DFT results

According to r2SCAN meta-GGA, the (1 1 0) face of Cs<sub>2</sub>CrTe<sub>2</sub> (Ibam, No. 72) has a surface formation energy of 0.1 J/m².
According to r2SCAN meta-GGA, the (1 0 0) face of Ni<sub>2</sub>AlO<sub>4</sub> (Fd-3m, No. 227) has a surface formation energy of 1.2 J/m².
At the r2SCAN meta-GGA level, the (1 1 0) face of SiO<sub>2</sub> (I-43m, No. 217) shows a surface formation energy of 1.5 J/m². Experimentally, SiO2 (amorphous) has a mean surface energy of 0.26 J/m² (siloxane (Si-O-Si) surface).
According to r2SCAN+rVV10, the (11-23) face of NaCuS (R3m, No. 160) (remark: may be polar) has a surface formation energy of 0.5 J/m².
According to r2SCAN meta-GGA, the (1 0 -1) face of RbFe<sub>3</sub>Te<sub>3</sub> (P2<sub>1</sub>/m, No. 11) has a surface formation energy of 0.2 J/m².
According to r2SCAN meta-GGA, the (2 1 0) face of CuGaSi<sub>2</sub>As<sub>4</sub> (Pc, No. 7) has a surface formation energy of 0.7 J/m².
According to r2SCAN meta-GGA, the (-1 2 1) face of TaFe<sub>2</sub>Ru<sub>9</sub>Ga<sub>2</sub>Al<sub>4</sub> (P-1, No. 2) has a surface formation energy of 2.7 J/m².
According to r2SCAN meta-GGA, the (10-11) surface of ZrN (P63/mmc) has a surface formation energy of 2.2 J/m².
According to r2SCAN meta-GGA, the (1 1 6) face of Hg<sub>2</sub>In<sub>4</sub>Sn<sub>3</sub> (I4/mmm, No. 139) has a surface formation energy of 0.3 J/m².
According to r2SCAN meta-GGA, the (1 3 0) face of Ca<sub>2</sub>PdO<sub>4</sub> (Pbam, No. 55) has a surface formation energy of 1.5 J/m².
According to r2SCAN+rVV10, the (0 0 1) face of OsN<sub>3</sub>F<sub>2</sub> (P-1, No. 2) has a surface formation energy of 0.1 J/m².
At the r2SCAN meta-GGA level, the (11-24) face of MgAlB<sub>4</sub> (P6/mmm, No. 191) shows a surface formation energy of 2.1 J/m².
According to r2SCAN meta-GGA, the (3 1 0) face of ordered Cs<sub>2</sub>Ga<sub>0.5</sub>Al<sub>0.5</sub>Sb<sub>2</sub> (Pnma, No. 62) has a surface formation energy of 0.2 J/m².
According to r2SCAN+rVV10, the (0 1 0) face of Al<sub>9</sub>Sb<sub>5</sub>Te<sub>6</sub> (Pmm2, No. 25) has a surface formation energy of 0.5 J/m².
At the r2SCAN meta-GGA level, the (1 1 2) face of Mg<sub>2</sub>Si<sub>5</sub>As<sub>8</sub> (P-4, No. 81) shows a surface formation energy of 0.5 J/m².
According to r2SCAN meta-GGA, the (111) surface of Pd6ThO8 (Fm-3m) has a surface formation energy of 1.7 J/m².
At the r2SCAN+rVV10 level, the (10-17) surface of MoAs2Te2 (R3m) (remark: may be polar) shows a surface formation energy of 0.8 J/m².
At the r2SCAN meta-GGA level, the (1 0 1) face of MgCo<sub>2</sub>O<sub>4</sub> (Pnma, No. 62) (no spin) shows a surface formation energy of 2.6 J/m².
According to r2SCAN+rVV10, the (1 1 4) face of ordered Na<sub>0.5</sub>Li<sub>0.5</sub>Ca<sub>2</sub>SbO (I4/mmm, No. 139) has a surface formation energy of 1.1 J/m².
At the r2SCAN+rVV10 level, the (0 0 1) face of Si<sub>4</sub>B<sub>30</sub>As<sub>4</sub>P (P-1, No. 2) shows a surface formation energy of 1.7 J/m².
According to r2SCAN meta-GGA, the (0 1 0) face of Nb<sub>19</sub>Ge<sub>5</sub> (P2/m, No. 10) has a surface formation energy of 2.2 J/m².
According to r2SCAN meta-GGA, the (2 1 0) face of Zr<sub>3</sub>Si<sub>2</sub> (P4/mbm, No. 127) has a surface formation energy of 2.2 J/m².
According to r2SCAN meta-GGA, the (0 2 1) face of Te<sub>2</sub>Se (P2<sub>1</sub>2<sub>1</sub>2, No. 18) has a surface formation energy of 0.1 J/m².
According to r2SCAN meta-GGA, the (10-14) surface of CaY4ReIr2AlH24 (R3m) (remark: may be polar) has a surface formation energy of 0.9 J/m².
At the r2SCAN+U+rVV10 level, the (001) surface of MnZrF6·5H2O (C2) shows a surface formation energy of 0.3 J/m².
According to r2SCAN+rVV10, the (111) surface of NaSiAsS (Amm2) (remark: perhaps lowered by a distortion) has a surface formation energy of 0.2 J/m².
According to r2SCAN+rVV10, the (1 1 1) face of Cs<sub>3</sub>TaSb<sub>8</sub> (C2, No. 5) has a surface formation energy of 0.2 J/m².
According to r2SCAN+rVV10, the (2 0 -1) face of Cs<sub>3</sub>AsTe<sub>3</sub> (C2/c, No. 15) has a surface formation energy of 0.3 J/m².
According to r2SCAN+rVV10, the (10-10) face of KAu<sub>3</sub>SnSi<sub>2</sub>Te<sub>6</sub> (P312, No. 149) has a surface formation energy of 0.3 J/m².
According to r2SCAN meta-GGA, the (010) surface of Ti2NbPt3Al2Ge (Imm2) has a surface formation energy of 1.9 J/m².
According to r2SCAN meta-GGA, the (2 1 0) face of SnN<sub>2</sub> (Pa-3, No. 205) has a surface formation energy of 1.8 J/m².
According to r2SCAN meta-GGA, the (01-12) face of Co<sub>2</sub>Pd<sub>3</sub> (R-3m, No. 166) has a surface formation energy of 1.6 J/m².